First-principles data

At the r2SCAN level, an interstitial Co atom in Si-rich hydrogenated amorphous silicon nitride (a-SiN:H) containing 13 at.% H (charge state +1, averaged over cells) (remark: not checked against measurements; the glass is a bond-switching model) shows a barrier to migrate 10 Å from its lowest site of 2.31 eV.
At the DD-PBE0 on r²SCAN geometries level, an extra Mg atom in borophosphosilicate glass with three B and two P to 14 Si (charge 0, mean over cells) (remark: not checked against measurements; the glass is a bond-switching model; a lower path may be missing) shows a barrier to migrate 10 Å from its lowest site of 2.88 eV.
According to DD-PBE0 on r²SCAN geometries, an additional rhodium atom in the amorphous Na₂Si₂O₅ matrix (charge state +1, averaged over cells) (remark: not checked against measurements; a learned potential made the glass) has a barrier to migrate 10 Å from its lowest site of 2.59 eV.
At the r2SCAN level, an additional nickel atom in the amorphous GeS₂ matrix (charge state 0, averaged over cells) (remark: not checked against measurements; a learned potential made the glass; the guest binds to a flaw of the glass in some cells; charge or spin leaves the guest in some cells) shows a barrier to migrate 10 Å from its lowest site of 1.64 eV.
According to r2SCAN, an additional iridium atom in the amorphous Ta₂O₅ matrix (charge state +3, averaged over cells) (remark: not checked against measurements; a learned potential made the glass; may be too low, as a lower state was found) has a barrier to migrate 10 Å from its lowest site of 2.73 eV.
According to r²SCAN+rVV10 on r²SCAN geometries, an additional molybdenum atom in the amorphous Hf₂Si₂O₅N₂ matrix (charge state +2, averaged over cells) (remark: not checked against measurements; a learned potential made the glass) has a barrier to migrate 10 Å from its lowest site of 3.44 eV.
At the DD-PBE0 on r²SCAN geometries level, an extra Rh atom in organosilicate glass (SiCOH) with one methyl group to three Si (charge +1, mean over cells) (remark: not checked against measurements; the glass is a bond-switching model) shows a barrier to migrate 10 Å from its lowest site of 0.67 eV.
According to DD-PBE0 on r²SCAN geometries, a single Sc impurity in hydrogenated a-SiC with 42% H (charge state +1, averaged over cells) (remark: not checked against measurements; the glass is a bond-switching model; a lower path may be missing) has a barrier to migrate 10 Å from its lowest site of 3.11 eV.
At the r2SCAN level, an additional nickel atom in the amorphous La₂Hf₂O₇ matrix (charge state 0, averaged over cells) (remark: not checked against measurements; a learned potential made the glass) shows a barrier to migrate 10 Å from its lowest site of 1.53 eV.
At the DD-PBE0 on r²SCAN geometries level, an additional iridium atom in the amorphous CaMgSi₂O₆ matrix (charge state 0, averaged over cells) (remark: not checked against measurements; a learned potential made the glass) shows a barrier to migrate 10 Å from its lowest site of 2.59 eV.
At the HSE06 on r²SCAN geometries level, an extra Ag atom in amorphous Zn2SiO4 (charge +1, mean over cells) (remark: not checked against measurements; a learned potential made the glass) shows a barrier to migrate 10 Å from its lowest site of 1.88 eV.
At the HSE06 on r²SCAN geometries level, an extra Ba atom in amorphous Si2N2O (charge 0, mean over cells) (remark: not checked against measurements; a learned potential made the glass; the guest binds to a flaw of the glass in some cells; a lower path may be missing) shows a barrier to migrate 10 Å from its lowest site of 5.60 eV.
According to DD-PBE0 on r²SCAN geometries, an additional lanthanum atom in the amorphous HfO₂ matrix (charge state +3, averaged over cells) (remark: not checked against measurements; a learned potential made the glass; a lower path may be missing) has a barrier to migrate 10 Å from its lowest site of 5.97 eV.
According to HSE06 on r²SCAN geometries, an extra Fe atom in organosilicate glass (SiCOH) with two methyl groups to three Si (charge +1, mean over cells) (remark: not checked against measurements; the glass is a bond-switching model) has a barrier to migrate 10 Å from its lowest site of 0.77 eV.
According to r²SCAN+rVV10 on r²SCAN geometries, a single Rh impurity atom in densified SiO₂ glass (charge state 0, averaged over cells) (remark: not checked against measurements; the glass is a bond-switching model) has a barrier to migrate 10 Å from its lowest site of 1.10 eV.
At the r²SCAN+rVV10 on r²SCAN geometries level, an additional nickel atom in the amorphous As₂Se₃ matrix (charge state +1, averaged over cells) (remark: the same calculation in r2SCAN missed its lab check; a learned potential made the glass; the guest binds to a flaw of the glass in some cells; a lower path may be missing) shows a barrier to migrate 10 Å from its lowest site of 0.97 eV.
At the r2SCAN level, an additional silver atom in the amorphous ZrSiO₄ matrix (charge state +1, averaged over cells) (remark: not checked against measurements; a learned potential made the glass) shows a barrier to migrate 10 Å from its lowest site of 1.62 eV.
At the DD-PBE0 on r²SCAN geometries level, an extra Ag atom in organosilicate glass (SiCOH), CH₂ bridge fraction 25% (charge state 0, averaged over cells) (remark: not checked against measurements; the glass is a bond-switching model) shows a barrier to migrate 10 Å from its lowest site of 0.45 eV.
According to HSE06 on r²SCAN geometries, an extra Co atom in organosilicate glass (SiCOH) with one methyl group to three Si (charge 0, mean over cells) (remark: not checked against measurements; the glass is a bond-switching model; an electronic state is unsure) has a barrier to migrate 10 Å from its lowest site of 1.56 eV.
At the r2SCAN level, an extra Ir atom in borosilicate glass with four B to 15 Si (charge 0, mean over cells) (remark: not checked against measurements; the glass is a bond-switching model) shows a barrier to migrate 10 Å from its lowest site of 1.89 eV.
According to r²SCAN+rVV10 on r²SCAN geometries, an extra Mo atom in amorphous Y2Si2O7 (charge 0, mean over cells) (remark: not checked against measurements; a learned potential made the glass; a lower path may be missing) has a barrier to migrate 10 Å from its lowest site of 3.01 eV.
According to r2SCAN, an additional ruthenium atom in the amorphous GeO₂ matrix (charge state 0, averaged over cells) (remark: not checked against measurements; a learned potential made the glass; an electronic state is unsure; a lower path may be missing) has a barrier to migrate 10 Å from its lowest site of 2.44 eV.
At the r²SCAN+rVV10 on r²SCAN geometries level, sp²-bonded a-BN with one extra Ir atom (charge state 0, averaged over cells) (remark: not checked against measurements; the glass is a bond-switching model; the guest binds to a flaw of the glass in some cells; the glass settles at the lowest site, which raises the barrier; a lower path may be missing) shows a barrier to migrate 10 Å from its lowest site of 2.92 eV.
According to DD-PBE0 on r²SCAN geometries, an extra Pt atom in FSG dielectric (SiOF) (7% F) (charge state 0, averaged over cells) (remark: not checked against measurements; the glass is a bond-switching model) has a barrier to migrate 10 Å from its lowest site of 1.40 eV.